| Compound | Symmetry | Case | Theory | Remark | Result |
|---|---|---|---|---|---|
| Al2O3 on (0001) Al0.25Ga0.75N | - | Al atom (bonded to 4 O at 1.74 to 1.85 Å; 3.3 Å from the defect's centre; 4.8 Å into the amorphous Al2O3 from the interface at the Ga face (0001) of Al0.25Ga0.75N) at interstitial H (charge +1; 4.9 Å into the amorphous Al2O3 from the interface at the N face (000-1) of Al0.25Ga0.75N) in a stack | PBEsol ΔSCF on HSE06 geometries | atoms' shifts narrowly missed their lab check; one small model of the interface; the glass has partly ordered; the frozen core made Al's shifts 12% off in test molecules | Al 2p binding energy shift with respect to the same atom without the defect 0.36 eV; Al 2p chemical shift due to initial-state effects, relative to the same atom in the defect-free system 0.36 eV; contribution of final-state screening to the aluminum 2p XPS shift compared with the same atom without the defect 0.00 eV |
| monoclinic hafnium(IV) oxide | No. 14 | Cu_i-Al_Hf associate, charge -2, atom: Al with 5 O at 1.86 to 1.99 Å and 1 Cu at 2.56 Å, part of the defect | PBEsol ΔSCF on r2SCAN geometries | such values missed their lab check, which had only other elements | Al 2p core-level binding energy shift relative to substitutional Al on the Hf site in charge state -1 -0.21 eV |
| wurtzite AlN | P63mc | Li on Al's site next to a vacancy of N, charge +1, atom: Al with 4 N at 1.81 to 2.24 Å and 1 Al at 2.64 Å, 2.6 Å from the defect | HSE06 ΔSCF on r2SCAN geometries | such values missed their lab check, which had only other elements | Al 2p core-level binding energy shift from the defect-free crystal 1.09 eV |
| all-amorphous Al2O3-on-InGa3Zn2O8 stack | - | Al atom (bonded to 4 O at 1.76 to 2.02 Å and 1 S at 2.26 Å; bonded to the added S; 0.1 Å into the amorphous InGa3Zn2O8 from the interface) at an O vacancy with added S (charge 0; 0.6 Å into the amorphous Al2O3 from the interface) in a stack | r2SCAN ΔSCF on HSE06 geometries | atoms' shifts narrowly missed their lab check; one small model of the interface; includes a wider rearrangement of the stack; the frozen core made Al's shifts 12% off in test molecules | Al 2p binding energy shift with respect to the same atom without the defect -0.06 eV |
| amorphous Al2O3 between TaN(001) electrodes | - | Al atom (bonded to 4 O at 1.78 to 1.90 Å and 1 N at 1.95 Å; 2.4 Å into the amorphous Al2O3 from the electrode's outer plane) in a stack | PBEsol ΔSCF on r2SCAN geometries | atoms' shifts narrowly missed their lab check; one small model of the interface; the stack has a lower, rebuilt form; the shift's zero is unsure by a few tenths of an eV; the frozen core made Al's shifts 12% off in test molecules | Al 2p core-level shift with respect to the mean binding energy in a-Al2O3 3–5.5 Å from the metal -0.17 eV; Al 2p BE shift excluding final-state screening, referenced to the mean line of the amorphous Al2O3 region 3 to 5.5 Å from the metal 0.11 eV; final-state contribution to the Al 2p core-level shift relative to the mean line in amorphous Al2O3 3 to 5.5 Å from the metal -0.28 eV |
| HfZrO4 | Pc | Al on Hf's site next to La on Hf's site, polar orthorhombic phase, Hf and Zr in alternate (001) planes, charge -2, atom: Al with 5 O at 1.83 to 2.15 Å, part of the defect | HSE06 ΔSCF on r2SCAN geometries | such values missed their lab check, which had only other elements | Al 2p core-level binding energy shift relative to substitutional Al on the Hf site in charge state -1 -0.22 eV |
| Si3N4 on the polar faces of Al0.25Ga0.75N | - | Al atom (bonded to 3 N at 1.86 to 1.90 Å and 1 Se at 2.38 Å; bonded to the added Se; 1.0 Å into the Al0.25Ga0.75N from the interface at the metal face (0001) of Al0.25Ga0.75N) at an N dangling bond (backed by two Si and one Al) with Se in place of the N (charge +2; 1.4 Å into the amorphous Si3N4 from the interface at the metal face (0001) of Al0.25Ga0.75N) in a stack | r2SCAN ΔSCF on HSE06 geometries | atoms' shifts narrowly missed their lab check; one small model of the interface; includes a wider rearrangement of the stack; its carriers may lie in a trap of the stack's own; a bond of the stack has broken; the frozen core made Al's shifts 12% off in test molecules | Al 2p binding energy shift with respect to the same atom without the defect 0.37 eV |
| amorphous Al2O3 on amorphous SiO2 | - | Al atom (bonded to 3 O at 1.68 to 1.79 Å and 1 H at 1.69 Å; bonded to the added H; 1.2 Å into the amorphous Al2O3 from the interface) at an O vacancy with added H (charge +1; 1.1 Å into the amorphous Al2O3 from the interface) in a stack | PBEsol ΔSCF on HSE06 geometries | atoms' shifts narrowly missed their lab check; one small model of the interface; the frozen core made Al's shifts 12% off in test molecules | Al 2p binding energy shift relative to the average inside the defect-free amorphous Al2O3 0.79 eV; Al 2p initial-state shift with respect to the average binding energy in the interior of the amorphous Al2O3 without the defect 0.84 eV; Al 2p binding energy shift arising from final-state effects, relative to the average line inside the amorphous Al2O3 in the absence of the defect -0.05 eV |
| all-amorphous Al2O3-on-InGaZnO4 stack | - | Al atom (bonded to 3 O at 1.72 to 1.87 Å and 1 N at 1.82 Å; bonded to the added N; 2.0 Å into the amorphous Al2O3 from the interface) at an O vacancy with added N (charge -1; 1.8 Å into the amorphous Al2O3 from the interface) in a stack | r2SCAN ΔSCF on HSE06 geometries | atoms' shifts narrowly missed their lab check; one small model of the interface; the frozen core made Al's shifts 12% off in test molecules | Al 2p binding energy shift relative to the average inside the defect-free amorphous Al2O3 -1.23 eV |
| Al2O3 on 4H-SiC(0001) | - | Al atom (bonded to 4 O at 1.71 to 1.78 Å; 3.0 Å from the defect's centre; 5.8 Å into the amorphous Al2O3 from the interface at the Si face (0001) of 4H-SiC) at an O vacancy (charge +2; 2.9 Å into the amorphous Al2O3 from the interface at the Si face (0001) of 4H-SiC) in a stack | PBEsol ΔSCF on HSE06 geometries | atoms' shifts narrowly missed their lab check; one small model of the interface; includes a wider rearrangement of the stack; atoms move off their sites; the frozen core made Al's shifts 12% off in test molecules | Al 2p binding energy shift with respect to the same atom without the defect 0.26 eV; Al 2p chemical shift due to initial-state effects, relative to the same atom in the defect-free system 0.16 eV; contribution of final-state screening to the aluminum 2p XPS shift compared with the same atom without the defect 0.10 eV |
| cubic diamond (carbon) | - | As_C-Al_C associate, charge +2, atom: Al with 9 C at 1.79 to 2.18 Å and 1 As at 2.23 Å, part of the defect | r2SCAN ΔSCF | such values missed their lab check, which had only other elements; one k-point can split like atoms by about 0.3 eV; less sure, as charge may have moved towards the hole | Al 2p core-level binding energy shift relative to substitutional Al on the C site in charge state -1 6.16 eV; final-state contribution to the Al 2p core-level shift relative to Al on the C site in charge state -1 -0.10 eV |
| cubic scandium sesquioxide | No. 206 | Zr_Sc-Al_Sc associate, charge -1, on the Sc site with 6 O at 2.12 Å and the Sc site with 6 O at 2.08 to 2.16 Å, atom: Al with 6 O at 1.89 to 1.99 Å, part of the defect | HSE06 ΔSCF on r2SCAN geometries | such values missed their lab check, which had only other elements | Al 2p core-level binding energy shift relative to substitutional Al on the Sc site in charge state 0 -0.37 eV |
| baddeleyite (zirconium(IV) oxide) | - | Al_Zr-Al_Zr associate, charge 0, atom: Al with 6 O at 1.84 to 2.20 Å, part of the defect | r2SCAN ΔSCF | such values missed their lab check, which had only other elements | Al 2p core-level binding energy shift relative to substitutional Al on the Zr site in charge state -1 -0.42 eV; initial-state contribution to the Al 2p core-level shift relative to substitutional Al on the Zr site in charge state -1 -0.47 eV; final-state contribution to the Al 2p core-level shift relative to Al on the Zr site in charge state -1 0.05 eV |
| cubic yttrium sesquioxide | - | Al_Y-Al_Y associate, charge 0, on the Y site with 6 O at 2.25 to 2.33 Å and the Y site with 6 O at 2.28 Å, atom: Al with 4 O at 1.82 to 1.89 Å, part of the defect | PBEsol ΔSCF on r2SCAN geometries | such values missed their lab check, which had only other elements | Al 2p core-level binding energy shift relative to substitutional Al on the Y site in charge state 0 -0.33 eV |
| amorphous HfO2 between Ti3AlC(001) electrodes | - | Al atom (bonded to 1 N at 2.07 Å and 5 Ti at 2.65 to 3.00 Å; bonded to the added N; in the electrode's outer plane) at interstitial N (0.3 Å outside the electrode's outer plane) in a stack | LAK ΔSCF on r2SCAN geometries | atoms' shifts narrowly missed their lab check; one small model of the interface; the stack's own moments are left out; the frozen core made Al's shifts 12% off in test molecules | Al 2p binding energy shift with respect to the same atom without the defect 0.48 eV |
| all-amorphous Al2O3-on-InGaZn4O7 stack | - | Al atom (bonded to 5 O at 1.75 to 2.08 Å; bonded to the added O; 2.1 Å into the amorphous Al2O3 from the interface) at interstitial O (charge -2; 0.3 Å into the amorphous Al2O3 from the interface) in a stack | PBEsol ΔSCF on HSE06 geometries | atoms' shifts narrowly missed their lab check; one small model of the interface; includes a wider rearrangement of the stack; atoms move off their sites; the frozen core made Al's shifts 12% off in test molecules | Al 2p binding energy shift relative to the average inside the defect-free amorphous Al2O3 -0.52 eV; Al 2p initial-state shift with respect to the average binding energy in the interior of the amorphous Al2O3 without the defect -0.43 eV; Al 2p binding energy shift arising from final-state effects, relative to the average line inside the amorphous Al2O3 in the absence of the defect -0.09 eV |
| all-amorphous Al2O3-on-In3GaZn2O8 stack | - | Al atom (bonded to 4 O at 1.73 to 1.85 Å; 2.5 Å from the defect's centre; 5.1 Å into the amorphous Al2O3 from the interface) at an O vacancy with added F (charge +1; 5.1 Å into the amorphous Al2O3 from the interface) in a stack | HSE06 ΔSCF | atoms' shifts narrowly missed their lab check; one small model of the interface; the frozen core made Al's shifts 12% off in test molecules | Al 2p binding energy shift with respect to the same atom without the defect 0.69 eV |
| Al2O3 on In0.5Ga0.5As(001) (cation-term.) | - | Al atom (bonded to 4 O at 1.71 to 1.80 Å; 1.8 Å from the defect's centre; 1.8 Å into the amorphous Al2O3 from the interface) at an O vacancy (charge 0; at the interface) in a stack | HSE06 ΔSCF | atoms' shifts narrowly missed their lab check; one small model of the interface; the alloy is an ordered stand-in; includes a wider rearrangement of the stack; its carriers may lie in a trap of the stack's own; atoms move off their sites; the frozen core made Al's shifts 12% off in test molecules | Al 2p binding energy shift with respect to the same atom without the defect 0.64 eV |